Simulation summary

We ran r²SCAN+rVV10 on SbSiTe4 (P-3) and found that its total magnetic moment per atom is 0.00 Bohr magnetons per atom.

We ran PBEsol on the Fe-Co-Al compound Fe7Co3Al10 (P2/m) (remark: the magnetic order is undecided) and found that its total magnetic moment per atom is 0.20 Bohr magnetons per atom.

When YSbSe4 (Pmn21) is calculated with HSE06+D3, the total magnetic moment per atom is 0.00 Bohr magnetons per atom.

We ran HSEsol on Li2Zr2IrPtAlSn (R3m) and found that its total magnetic moment per atom is 0.00 Bohr magnetons per atom.

When calcium palladium zirconium oxide (Ca2PdZrO6) (P4/mmm) is calculated with r2SCAN, the total magnetic moment per atom is 0.10 Bohr magnetons per atom.

We ran r2SCAN on ordered In0.5GaAl0.5O3 (P21/m) and found that its total magnetic moment per atom is 0.00 Bohr magnetons per atom.

We ran r²SCAN+U+rVV10 on Mn2SnSiO6 (Cmmm) and found that its total magnetic moment per atom is 0.00 Bohr magnetons per atom.

When potassium iron fluoride (KFeF4) (Pnma) is calculated with r²SCAN+U, the total magnetic moment per atom is 0.00 Bohr magnetons per atom.